DFT results

Q: What does HSE06 give for MgYAsO (space group P4/nmm, tetragonal)?
A: The formation enthalpy is -2.1 eV/atom.

Q: What does r2SCAN give for Al4Co5Ta (space group P4/mmm, tetragonal)?
A: The formation enthalpy is -0.5 eV/atom.

Task: estimate the LDA result for Co2Ti3ZrSi2 (space group Pm, monoclinic) (remark: doubtful: it includes the strain energy of another functional's geometry).
Answer: formation enthalpy -0.6 eV/atom

Q: What does HSE06 give for Fe2WNb3 (space group P4/mmm, tetragonal) (ferromagnetic order) (remark: doubtful: it includes the strain energy of another functional's geometry)?
A: The formation enthalpy is 0.1 eV/atom.

Q: What does vdW-DF-cx give for Ni3Co2 (space group I4/mmm, tetragonal) (remark: doubtful: it includes the strain energy of another functional's geometry)?
A: The formation enthalpy is 0.0 eV/atom.

Task: estimate the r2SCAN result for LaMg2Y (space group Fm-3m, cubic).
Answer: formation enthalpy -0.1 eV/atom

Task: estimate the HSE06 result for NiPdTa2Si4 (space group Pm, monoclinic) (remark: doubtful: it includes the strain energy of another functional's geometry).
Answer: formation enthalpy -0.4 eV/atom

Task: estimate the RPA@r2SCAN result for Hf2N (space group I4_1/amd, tetragonal).
Answer: formation enthalpy -1.2 eV/atom